HISS run on Ti2GaN (space group R3m), on the lattice of Ti2AlN finished: calculated band gap = 0.0 eV
TASK run on Ta2WO8 (space group Cm, monoclinic), (001) biaxial strain, ε_∥ = +2.25%, ε_⊥ = 0 finished: calculated band gap = 1.9 eV
HSE06 hybrid DFT run on Hf2PtSSe5 (space group P3m1, trigonal), P = 4 GPa (remark: doubtful) finished: calculated band gap = 0.2 eV
MS-PBEl run on Au4In7Sb (space group P-43m, cubic) finished: calculated band gap = 0.0 eV
DFT (PBEsol) run on YTlS2 (space group R-3m, rhombohedral) finished: calculated band gap = 1.4 eV
TM run on Y2SH4 (space group R-3m, rhombohedral) finished: calculated band gap = 1.3 eV
HSE06 hybrid DFT run on ZnMoSe4 (space group P2/c, monoclinic) finished: calculated band gap = 0.0 eV
r2SCAN meta-GGA run on Ir3PtSi4 (space group P4/mmm, tetragonal) finished: calculated band gap = 0.0 eV
M06-SX run on MgTl2Se4 (space group R-3m) finished: calculated band gap = 0.9 eV
HSE03+SOC run on In3B2P2Sb3 (space group R3m, rhombohedral) finished: calculated band gap = 0.0 eV
RS-DDH run on ordered InSe0.75S0.25 (space group R3m, rhombohedral), under uniaxial strain of +1% in the [11-20] direction finished: calculated band gap = 1.2 eV
HSE06 hybrid DFT run on CaPt4Ag (space group F-43m, cubic) finished: calculated band gap = 0.0 eV
r2SCAN+rVV10 run on InBiSe (space group P21/m, monoclinic) finished: calculated band gap = 1.1 eV
HSE06 hybrid DFT run on ordered Sn0.1Si0.7Ge0.2 (space group Cm, monoclinic) finished: calculated band gap = 0.8 eV
PBEsol+D3(BJ) run on ordered Mg0.25Cd0.25Zn0.5S (space group P-42m, tetragonal), +2% isotropic strain within the (001) plane finished: calculated band gap = 2.0 eV
HSE12 run on SrMgGa3 (space group I-4m2) finished: calculated band gap = 0.0 eV
HSE06 hybrid DFT run on La3ZnCd2 (space group P4/mmm, tetragonal) finished: calculated band gap = 0.0 eV
HSE06 hybrid DFT run on Zr4LiZn3 (space group P4/mmm) finished: calculated band gap = 0.0 eV
HSEsol run on CsAgCdTe2 (space group I-4m2) finished: calculated band gap = 1.7 eV
HISS run on Cu3Au-type HfIr3, sheared by +0.75% between the [001] and [110] axes finished: calculated band gap = 0.0 eV
HSE06 hybrid DFT run on CoPdGe4 (space group R-3m, rhombohedral), -3% isotropic strain within the (0001) plane finished: calculated band gap = 0.0 eV
r2SCANh run on Sr2ScO3Cl (space group P4/nmm) finished: calculated band gap = 5.4 eV
DD-PBE0 run on CsGaS2 (space group C2, monoclinic) finished: calculated band gap = 5.3 eV
HSE06 hybrid DFT run on TiCu3S4 (space group I-42m, tetragonal) finished: calculated band gap = 0.0 eV